Calculated properties

amorphous In-Ga-Zn oxide (In:Ga:Zn = 3:1:2), O atom (bonded to 2 In and 1 Zn at 1.89 to 2.12 Å), defect-free, quenched sample 2 / LAK on r2SCAN geometries (remark: such values missed their lab check; a learned potential made the glass) / nuclear quadrupole coupling constant C_Q of ¹⁷O: 3.67 MHz
bond scission of adsorbed CH2C(CH2)O that gives CH2C(CH)O* and H* on iridium (111) / rev-vdW-DF2 (remark: this method missed its lab check) / transition-state energy relative to the adsorbed reactant: 1.08 eV
reaction Ir(C2H4)2Cp(g) + 2 Al(C2H5)3(g) → IrAl(s) + Al(C2H5)2Cp(g) + 5 C2H4(g) + C2H6(g) + H2(g) / ωB97M-V with measured sublimation enthalpies and rev-vdW-DF2's formation energy of the solid (remark: this method missed its lab check) / change in enthalpy on reaction, ΔH, at 298 K: -0.30 eV
an isolated pair of neutral Ni and Zn atoms, lowest electronic state found, relative to the separate atoms / scalar-relativistic Hartree-Fock (remark: not checked against measurements) / interatomic potential at 0.25 Å: 8795.4 eV / interatomic potential at 0.3 Å: 5708.2 eV / interatomic potential at 0.35 Å: 3913.9 eV / interatomic potential at 0.4 Å: 2629.1 eV / interatomic potential at 0.45 Å: 1802.5 eV / interatomic potential at 0.5 Å: 1271.8 eV
aqueous cleavage of the Si-O bond of Si(OH)F2-OSiH3 (a cluster model of SiO2) by water (helped by NH4⁺), associative pathway, 3 additional explicit waters, etchant concentration 1 mol/L / ωB97M-V/C-PCM//B3LYP-D4 (remark: this method missed its lab check; in ωB97M-V/SMD it lies below a neighboring minimum, so is no barrier from that side) / TS2 free energy referenced to the free reactants (H-transfer step, T = 25 °C): 46.9 kJ mol⁻¹ / Gibbs free energy of TS3 (H transfer) relative to the separated reactants at 25 °C: 56.9 kJ mol⁻¹ / Gibbs free energy of the fourth transition state (Si-O bond cleavage) relative to the separated reactants at 25 °C: 57.8 kJ mol⁻¹
amorphous InGaZnO4 (cooled at 270 K/ps), Ga atom (bonded to 4 O; 3.20 Å from the defect) at interstitial H (charge -1; as H on metal; nearest metals Ga at 1.6 Å, Zn at 3.0 Å, In at 3.0 Å, Zn at 3.1 Å and Ga at 3.2 Å) / r²SCAN (remark: not checked against measurements; a learned potential made the glass; usually not the lowest form at this charge; includes a lasting rearrangement of the glass; without the cell's charged background, about 0.2 eV higher per unit of positive charge; with the core hole its sign may differ) / initial-state Ga 1s core-level shift (CLS) from the mean Ga binding energy in the defect-free film: 0.28 eV / Ga 1s BE shift (initial state only, same atom, defective minus pristine): 0.13 eV
single gas-phase pair of neutral Zr and Sb atoms, lowest-energy electronic solution found, head-on encounter, energy as ECM / scalar-relativistic PBE0 (remark: not checked against measurements) / classical turning point at 1000 eV: 0.701 angstrom / classical turning point at 3000 eV: 0.4965 angstrom
S substituting for Co at the Σ5 (310)[001] symmetric tilt grain boundary in fluorite CoSi2, substituting on the most open Co site, one solute atom per 0.89 nm² / r²SCAN (remark: not checked against measurements; a lower, rearranged form isn't counted; the solute relaxes over 1 Å off that site) / segregation energy relative to a substitutional site in bulk CoSi2 (negative = favorable segregation): -0.07 eV
the reaction Ru(PhEt)(chd)* → Ru(cyclo[C(CHCH3)CHCHCHCHCH])(chd)* + H* on Ru(0001) precovered with 7.5 NH per nm², 1.59 nm² cell, PhEt: ethylbenzene, chd: 1,3-cyclohexadiene / RPBE//rev-vdW-DF2 (remark: it binds differently on the clean surface) / ΔEa,app (covered − clean), with gas-phase reference states: 1.68 eV
Σ13 (31-40)[0001] symmetric tilt grain boundary in hcp Re / LAK + Landauer transport (remark: the same calculation in r2SCAN missed its lab check) / resistance-area product: 2.11 fΩ m² / average electron reflection coefficient: 68.4 % / Landauer–Büttiker conductance per unit area: 0.3244 ×10¹⁵ S/m²
InP (F-43m), Ga on In's site at the coherent twin boundary on (111), a rotation twin, charge 0, relative to its site in the bulk / r2SCAN (VASP) (remark: not checked against measurements) / relative defect energy ΔE at a hexagonal (h) site 1.3 Å from the fault mid-plane towards the anion-polar face: 0.018 eV / segregation energy in a cubic-stacked layer 2.1 Å from the fault centre towards the cation face: 0.001 eV / relative energy of the site in a cubic-stacked layer 4.7 Å from the fault centre towards the anion-terminated face: 0.002 eV / segregation energy in a cubic-stacked layer 5.6 Å from the fault centre towards the cation face: 0.000 eV
the aqueous equilibrium C7H6N2 ⇌ C7H5N2⁻ + H⁺, ligand, in any protonation state: benzimidazole / ωB97M-V/SMD//B3LYP-D4 with no outer waters and a literature proton hydration energy (remark: this method missed its lab check; the method's mean absolute error on like measurements is 3.0 log units) / negative base-10 logarithm of the acid dissociation constant at 25 °C: 15.2 / standard-state reaction Gibbs free energy (25 °C): 86.6 kJ mol⁻¹
unsupported (100) nanosheet comprising 5 cationic layers of c-HfO2 (Fm-3m), bare slab, symmetry preserved / one-shot HSE06 on r2SCAN+rVV10 orbitals and geometries (remark: not checked against measurements; keeps its phase only while its symmetry is held; the k-mesh can miss a band edge) / bulk-referenced electron affinity (average of the two surfaces): 3.33 eV
bare (100)-oriented Si substrate with p(2×2)-ordered buckled dimers vs. an a-SiO2 substrate with 4.1 surface OH groups/nm², initial uptake of B2H6 with no inhibitor, precursor gas at 10 Pa / transition-state theory on r2SCAN+rVV10 (no better than guessing on published processes) (remark: this method missed its lab check on sticking probabilities; first steps on ideal surfaces, not a film's selectivity; one patch of a glass that a learned potential made; the limits are for a further step that takes 1 s or no time; the slab has a lower form; this approach missed its lab check on selectivity; uptake on bare Si may be too low) / lower limit of the log10 uptake rate ratio (bare Si/SiO2) at 500 °C: 3.7 / lower limit of the log10 uptake rate ratio (bare Si/SiO2) at 600 °C: 1.8 / upper limit on the base-10 logarithm of the ratio of precursor uptake rates on bare silicon versus SiO2 at 500 °C: 5.8 / upper limit on the base-10 logarithm of the ratio of precursor uptake rates on bare silicon versus SiO2 at 600 °C: 5.1
R3m-structured InGaZnO4 with 7.7×10²⁰ Si atoms per cubic centimeter in place of 6.25% of its Ga atoms, layered Ga/Zn ordering, periodically repeated neutral impurities, r2SCAN lattice of the pure host crystal, spin-orbit coupling not included / r²SCAN (remark: the same calculation in HSE06 missed its lab check) / EF − EV: 2.743 eV / absorption-edge blueshift: 1.003 eV / optical effective mass of electrons m*_opt: 0.391 m₀ / bare plasma frequency ωp: 1.64 eV
AlMe2Cl adsorbed on fluorinated MgO(111), with 13.1 bridging F per nm², coverage 1.09 per nm², intact / RPBE-D3//r2SCAN+rVV10 (remark: not checked against measurements) / ΔE_ads relative to ½ [Al(CH3)2Cl]2(g): 0.06 eV
CoSi (P213), free-standing 1.1 nm thick (100) film, 20 atomic layers, both faces Co/Si-terminated and cut 0.87 Å above the next Co/Si layer, with 5.2 H atoms/nm² adsorbed in an ordered layer on the top face, 300 K, current along the less conductive in-plane <100> axis / r²SCAN (remark: not checked against measurements; magnetic here, unlike the bulk, perhaps spuriously; functionals differ widely on its moments) / conductance per unit width in the ballistic limit: 2.02 G₀/nm / conductance per unit cross-section in the ballistic limit: 0.143 ×10¹⁵ S/m² / conductance per unit cross section relative to bulk in the ballistic limit: 2.18 / conductivity ratio σ/σ_bulk assuming equal, constant relaxation times: 2.88 / relative contribution of the majority spin channel to the total ballistic conductance: 73 % / fraction of the adsorbate-free film's ballistic conductance along the same lattice direction: 0.870
am-In2O3, In atom (bonded to 5 O at 2.04 to 2.20 Å), undefected host, quenched structure no. 1 / LAK on r2SCAN geometries (remark: such values missed their lab check, which had only other elements; a learned potential made the glass) / ¹¹⁵In quadrupolar coupling constant C_Q: -226 MHz
shorted PbTiO3 FeCAP (P4mm phase, (001) orientation) with VO2-terminated SrVO3(001) on both sides, 17 cation planes thick, ending in PbO, cubic perovskite SrVO3 strained to fit the film, abrupt single-domain model, planes counted from the interface that the polarization points away from / r2SCAN+rVV10 (remark: not checked against measurements) / PDOS of cation plane 7 at the Fermi level: 1.8e-05 per eV per cation / PDOS of cation plane 8 at the Fermi level: 9.7e-05 per eV per cation / PDOS of cation plane 9 at the Fermi level: 0.00016 per eV per cation / PDOS of cation plane 10 at the Fermi level: 0.0077 per eV per cation / PDOS of cation plane 11 at the Fermi level: 0.0012 per eV per cation / PDOS of cation plane 12 at the Fermi level: 0.14 per eV per cation
CPbTi2 (P6_3/mmc, no. 194), monocrystalline with (11-20) top facet, current flow along [1-100], zero surface specularity / r2SCAN + a Boltzmann size-effect model (remark: not checked against measurements; its bulk resistivity comes from a calculation that missed its lab check) / 295 K resistivity of a 5 nm-thick film: 24.2 uOhm cm / 295 K resistivity of a 10 nm-thick film: 19.5 uOhm cm / 295 K resistivity of a 20 nm-thick film: 17.0 uOhm cm
Si–C bond cleavage in the SiC or SiCO cluster model Si(OH)3-CH2CH2SiH3 by HF in aqueous solution, 3 further explicit waters, etchant at 1 mol/L, a second alternative to the lowest path found, dissociative path / ωB97M-V/C-PCM//B3LYP-D4 (remark: this method missed its lab check) / Δ‡G at 25 °C (greatest increase from the reactants or any preceding local minimum): 183.3 kJ mol⁻¹
acid hydrolysis of the Si-O bond in the silicon oxynitride cluster model Si(OSiH3)2(NH2)-OSiH3 by aqueous H3O⁺, associative pathway, 3 additional explicit waters, etchant concentration 1 mol/L / ωB97M-V/SMD//B3LYP-D4 (remark: this method missed its lab check) / Gibbs free energy of the fourth transition state (Si-O bond cleavage) relative to the separated reactants at 25 °C: 27.3 kJ mol⁻¹ / free energy of the product complex with respect to the isolated reactants at 25 °C: 13.1 kJ mol⁻¹
amorphous In-Ga-O with In:Ga = 1:5, Ga atom (bonded to 5 O at 1.85 to 2.03 Å), undefected host, quenched structure no. 1 / HSE06 on r2SCAN geometries (remark: such values missed their lab check; a learned potential made the glass) / ⁷¹Ga quadrupole coupling C_Q (eQV_zz/h): -18.4 MHz
RhAl (CsCl prototype), Σ5 (310)[001] symmetric tilt GB, Ti on Rh site, solute coverage of one atom per 0.84 nm² / r²SCAN (remark: not checked against measurements) / E_seg at the most stable segregation site, relative to a substitutional site in bulk RhAl (negative if bound): -1.47 eV